With r2SCAN on r2SCAN+rVV10 geometries, we obtain for a C atom (in CO; bonded to O, and to Co of the surface) of reacted Mo(CO)6 (split into C5MoO5 (on Co and Si) and CO (on Co)) on clean CoSi2(111) surface with Si–Co–Si trilayer termination (coverage 0.91 per nm²) (remark: other products may be lower) a Bader charge on C in the ground state of 0.84 e, a C Bader charge (core-hole state, incl. hole charge) of 0.13 e and a gain in QTAIM electron population of the adsorbate due to the core hole (exaggerates the charge transfer) of 1.10.

With r2SCAN on r2SCAN+rVV10 geometries, we obtain for a C atom (in C9H23HfN3; bonded to 3 H and N; C-N 1.45 Å; one of 2 alike) of the adsorbed product of the step O-Hf(NEtMe)3* + H → O-Hf(NEtMe)2(NMeCHMe)* + H2 (earlier: Hf(NEtMe)4 binds at O-H and loses NEtMe as HNEtMe) on α-cristobalite SiO2(101) with 4.9 Q³ silanols/nm² (coverage 0.61 per nm²) (remark: the product may have lower forms) a Bader charge on C in the ground state of 0.38 e, a C Bader charge (core-hole state, incl. hole charge) of -0.73 e, a gain in QTAIM electron population of the adsorbate due to the core hole (exaggerates the charge transfer) of 0.09 and a peak-to-peak variation of the initial-state carbon 1s shift among like atoms of 0.14 eV.

With r2SCAN on r2SCAN+rVV10 geometries, we obtain for a C atom (bonded to 2 H, C and Si) of gaseous trimethoxy(propyl)silane (Si(nPr)(OMe)3) (isolated molecule) a Bader charge on C in the ground state of -0.72 e and a C Bader charge (core-hole state, incl. hole charge) of -1.36 e.

With r2SCAN on r2SCAN+rVV10 geometries, we obtain for a C atom (bonded to 2 H and 2 C) of gaseous 1-methylcyclopentadiene (MeCpH) (isolated molecule) a Bader charge on C in the ground state of -0.03 e and a C Bader charge (core-hole state, incl. hole charge) of -1.12 e.

With r2SCAN on r2SCAN+rVV10 geometries, we obtain for a C atom (in C6H10; bonded to 2 C, and to Si of the surface; one of 2 alike) of reacted 3-hexyne (inserted into a surface Si-Si bond) on Si(100)-2×1 surface saturated with H–Si–Si–OH dimers, all oriented the same way within a row (coverage 0.85 per nm²) (remark: other products may be lower) a Bader charge on C in the ground state of -0.64 e, a C Bader charge (core-hole state, incl. hole charge) of -1.46 e, a gain in QTAIM electron population of the adsorbate due to the core hole (exaggerates the charge transfer) of 0.43 and a peak-to-peak variation of the initial-state carbon 1s shift among like atoms of 0.06 eV.

Calculations on a C atom (bonded to 3 H and Al; one of 2 alike) of intact adsorbed AlMe2Cl on hydroxylated MgO(111) substrate with 13.1 × 10¹⁴ bridging OH groups/cm² (coverage 1.09 per nm²) with r2SCAN on r2SCAN+rVV10 geometries yield a Bader charge on C in the ground state of -0.71 e, a C Bader charge (core-hole state, incl. hole charge) of -1.34 e, a gain in QTAIM electron population of the adsorbate due to the core hole (exaggerates the charge transfer) of 0.08 and a peak-to-peak variation of the initial-state carbon 1s shift among like atoms of 0.12 eV.

With r2SCAN on r2SCAN+rVV10 geometries, we obtain for a C atom (bonded to 3 H and N) of intact adsorbed HNEtMe on clean (110)-oriented RuAl surface (coverage 1.00 per nm²) a Bader charge on C in the ground state of 0.28 e, a C Bader charge (core-hole state, incl. hole charge) of -0.79 e and a gain in QTAIM electron population of the adsorbate due to the core hole (exaggerates the charge transfer) of 0.39.

With r2SCAN on r2SCAN+rVV10 geometries, we obtain for a C atom (bonded to H, C and N; 0.5 Å below the adsorbate-free surface's top heavy atom) of intact adsorbed imidazole on amorphous HfO2 with 6.7 OH per nm² (coverage 0.84 per nm²) (remark: one small patch, and a learned potential made the glass) a Bader charge on C in the ground state of 0.42 e, a C Bader charge (core-hole state, incl. hole charge) of -0.79 e and a gain in QTAIM electron population of the adsorbate due to the core hole (exaggerates the charge transfer) of 0.13.

With r2SCAN meta-GGA, we obtain for H in an interstitial position next to a C vacancy (H_i–V_C) in 4H-silicon carbide (4H polytype, charge +3, on the C site with 4 Si at 1.89 Å, atom: C with 4 Si at 1.82 to 1.94 Å, 3.1 Å from the defect) (remark: the vacancy's electrons may be shared out unevenly) a ground-state Bader charge of C of -2.69 e and a shift in the QTAIM atomic charge of C from its value in the defect-free crystal of 0.04 e.

With r2SCAN on r2SCAN+rVV10 geometries, we obtain for a C atom (bonded to 3 H and Al, and to Ir of the surface) of intact adsorbed AlMe2Cl on bare Ir(111) (coverage 0.98 per nm²) (remark: partly dissociated, with a bond stretched by over 18%) a Bader charge on C in the ground state of -0.38 e, a C Bader charge (core-hole state, incl. hole charge) of -1.22 e and a gain in QTAIM electron population of the adsorbate due to the core hole (exaggerates the charge transfer) of 0.68.

Calculations on a C atom (in C2H5; bonded to 3 H and C) of reacted C2H4 (turned into C2H5 (with H from the slab, on Si)) on hydrogen-passivated Si0.5Ge0.5(100)-2×1 surface (one H on each dimer atom) (coverage 0.82 per nm²) with r2SCAN on r2SCAN+rVV10 geometries (remark: one random arrangement of the alloy; other products may be lower) yield a Bader charge on C in the ground state of -0.03 e, a C Bader charge (core-hole state, incl. hole charge) of -1.11 e and a gain in QTAIM electron population of the adsorbate due to the core hole (exaggerates the charge transfer) of 0.19.

Calculations on a C atom (in C2H6N; bonded to 3 H and N; one of 2 alike) of the adsorbed product of the step HfCp(NMe2)3 → Hf(C5H5)(NMe2)2* + NMe2* on clean (100)-oriented TiN surface (coverage 0.86 per nm²) with r2SCAN on r2SCAN+rVV10 geometries (remark: the program warned about the relaxation's electronic state; the product may have lower forms; the hole is probably overscreened in this small cell) yield a C Bader charge (core-hole state, incl. hole charge) of -0.74 e and a gain in QTAIM electron population of the adsorbate due to the core hole (exaggerates the charge transfer) of 0.60.

With r2SCAN meta-GGA, we obtain for C on O's site next to C on O's site in HfZrO4 in Pc (polar orthorhombic phase, Hf and Zr in alternate (001) planes, charge +2, on the O site with 2 Hf at 2.04 to 2.13 Å and 1 Zr at 2.17 Å and the O site with 2 Hf at 2.04 to 2.14 Å and 1 Zr at 2.17 Å, atom: C with 1 C at 1.25 Å, 2 Hf at 2.29 to 2.45 Å and 1 Zr at 2.42 Å, part of the defect) (remark: leaves out electrons in basins with no nucleus) a ground-state Bader charge of C of -0.30 e.

With r2SCAN on r2SCAN+rVV10 geometries, we obtain for a C atom (in C5H5; bonded to H and 2 C; one of 4 alike) of reacted MgCp2 (split into C5H5Mg (on O and Zn) and C5H5 (on In)) on bare a-InGaZnO4 (coverage 0.86 per nm²) (remark: one small patch, and a learned potential made the glass; other products may be lower) a Bader charge on C in the ground state of -0.01 e, a C Bader charge (core-hole state, incl. hole charge) of -1.22 e, a gain in QTAIM electron population of the adsorbate due to the core hole (exaggerates the charge transfer) of 0.26 and a peak-to-peak variation of the initial-state carbon 1s shift among like atoms of 0.18 eV.

Calculations on a C atom (bonded to 3 H and Pt) of intact adsorbed Pt(MeCp)Me3 on clean Ru(0001) surface (coverage 0.99 per nm²) with r2SCAN on r2SCAN+rVV10 geometries (remark: partly dissociated, with a bond stretched by over 18%; at best metastable, as a reacted form is lower) yield a Bader charge on C in the ground state of -0.07 e.

Calculations on a C atom (bonded to N and 3 C) of intact adsorbed tBuNH2 on bare NiAl(110) (coverage 1.08 per nm²) with r2SCAN on r2SCAN+rVV10 geometries yield a Bader charge on C in the ground state of 0.35 e.

With r2SCAN on r2SCAN+rVV10 geometries, we obtain for a C atom (bonded to 3 H and O; one of 3 alike) of gaseous trimethoxy(methyl)silane (SiMe(OMe)3) (isolated molecule) a Bader charge on C in the ground state of 0.53 e, a C Bader charge (core-hole state, incl. hole charge) of -0.54 e and a peak-to-peak variation of the initial-state carbon 1s shift among like atoms of 0.18 eV.

With r2SCAN on r2SCAN+rVV10 geometries, we obtain for a C atom (bonded to 3 H and In; one of 3 alike) of intact adsorbed InMe3 on amorphous Al2O3 with 7.2 OH groups/nm² (coverage 0.90 per nm²) (remark: one small patch, and a learned potential made the glass; the surface is metastable, as it has a lower form; at best metastable, as a reacted form is lower; a bond of the surface opens) a Bader charge on C in the ground state of -0.40 e, a C Bader charge (core-hole state, incl. hole charge) of -1.20 e, a gain in QTAIM electron population of the adsorbate due to the core hole (exaggerates the charge transfer) of 0.08 and a peak-to-peak variation of the initial-state carbon 1s shift among like atoms of 0.28 eV.

Calculations on a surface C atom (bonded to 6 Ti; 2.2 Å below the surface's top heavy atom; one of 13 alike) of clean (100)-oriented TiC surface with r2SCAN on r2SCAN+rVV10 geometries yield a Bader charge on C in the ground state of -1.78 e and a C Bader charge (core-hole state, incl. hole charge) of -1.75 e.

With r2SCAN on r2SCAN+rVV10 geometries, we obtain for a C atom (in C8H13Pt; bonded to 3 H and Pt; C-Pt 2.06 Å) of reacted Pt(MeCp)Me3 (split into C8H13Pt (on Si) and CH3 (on Si)) on pristine NiSi(010) in the Pnma setting with b as the smallest lattice parameter (coverage 0.89 per nm²) (remark: the thin slab distorts; the surface is metastable, as it has a lower form; other products may be lower) a Bader charge on C in the ground state of -0.17 e, a C Bader charge (core-hole state, incl. hole charge) of -1.07 e and a gain in QTAIM electron population of the adsorbate due to the core hole (exaggerates the charge transfer) of 0.50.

Calculations on a C atom (bonded to N and 2 C; C-N 1.37 Å, C-C 1.40 to 1.41 Å) of intact adsorbed benzotriazole on clean Cu(111) surface (coverage 1.14 per nm²) with r2SCAN on r2SCAN+rVV10 geometries yield a Bader charge on C in the ground state of 0.44 e, a C Bader charge (core-hole state, incl. hole charge) of -0.83 e and a gain in QTAIM electron population of the adsorbate due to the core hole (exaggerates the charge transfer) of 0.83.

Calculations on a C atom (in C9H24HfN3; bonded to 3 H and C; C-C 1.52 Å) of the adsorbed product of the step Hf(NEtMe)4 → Hf(NEtMe)3* + NEtMe* on bare (100)-oriented germanium surface with asymmetric dimers in a primitive (2×2) pattern (coverage 0.78 per nm²) with r2SCAN on r2SCAN+rVV10 geometries (remark: the product may have lower forms) yield a Bader charge on C in the ground state of 0.03 e, a C Bader charge (core-hole state, incl. hole charge) of -1.12 e and a gain in QTAIM electron population of the adsorbate due to the core hole (exaggerates the charge transfer) of 0.34.

With r2SCAN meta-GGA, we obtain for C at a vacancy trap on the Al sublattice of titanium aluminide in P4/mmm (C next to 4 Ti and 1 Al) (remark: run without spin, though r2SCAN would give the crystal moments) a q_Bader(C) of -2.20 e and a Bader atomic volume of carbon of 15.5 Å3.

Calculations on a C atom (in CH3S; bonded to 3 H and S) of reacted MeSH (split into CH3S (on Mo) and H (on Mo)) on Mo(110) slab with a p(2×1) array of O adatoms in threefold-coordinated hollows (½ monolayer) (coverage 0.89 per nm²) with r2SCAN on r2SCAN+rVV10 geometries (remark: other products may be lower) yield a Bader charge on C in the ground state of -0.14 e, a C Bader charge (core-hole state, incl. hole charge) of -1.12 e and a gain in QTAIM electron population of the adsorbate due to the core hole (exaggerates the charge transfer) of 0.66.